At the r²SCAN+rVV10 level, a free-standing (111) film of 8 cation layers cut from monoclinic (P21/c) ZrO2 (with 4 × (O replaced by 2 F) on each face per 49 Å² cell) (remark: the same calculation in HSE06 missed its lab check; the k-mesh can miss a band edge) shows an ionisation energy from the bulk band edge (mean of both faces) of 9.79 eV.
At the r²SCAN+rVV10 level, an unsupported 5-cation-layer Hf0.5Zr0.5O2 (101) slab cleaved from the tetragonal P42/nmc phase (indexed on a 3.6 × 3.6 × 5.2 Å cell, Hf and Zr in alternate planes, with 4 × (O added as a peroxide) on each face per 45 Å² cell) (remark: not checked against measurements; it may have no barrier to the lower form; only metastable; the k-mesh can miss a band edge) shows an IP (surface with the higher vacuum level) of 7.67 eV, an E_vac − E_VBM at the surface with the lower E_vac of 7.21 eV, an electron affinity referenced to the higher of the slab's two vacuum levels of 4.65 eV, a χ (surface with lower E_vac) of 4.18 eV and a calculated electronic band gap (counting any surface states) of 3.0 eV.
According to r²SCAN+rVV10, a slab model of the orthorhombic Pca21 HfO2 (001) surface (free-standing, 12 cation layers) (polar axis c, 1×2 cell, with 1 × (O²⁻ added on the positive face and O²⁻ taken off on the negative face) per 52 Å² cell) (remark: the same calculation in HSE06 missed its lab check; the k-mesh can miss a band edge) has an IE from the bulk valence band edge (P⁺ face) of 7.79 eV and an ionization energy (IE) from the bulk VBM at the face with negative polarization charge of 7.74 eV.
At the HSE06 on r²SCAN+rVV10 geometries level, a (100) slab in vacuum with 6 cation layers cleaved from bulk rock-salt AlN (space group Fm-3m) (bare) (remark: this method missed its lab check; the k-mesh can miss a band edge) shows an ionisation energy from the bulk band edge (mean of both faces) of 5.25 eV.
According to r²SCAN+rVV10, a free-standing TiO2(101) thin film (rutile, P42/mnm, 6 cation layers) (2×1 cell, with 5 H2O taken up on each face per 50 Å² cell) (remark: the same calculation in HSE06 missed its lab check; some molecules are loosely bound and turn easily; sensitive to the arrangement of H; the k-mesh can miss a band edge) has an IE from the bulk valence band edge (higher-E_vac face) of 6.13 eV and a bulk-based ionization potential (IP) of the surface with lower E_vac of 5.86 eV.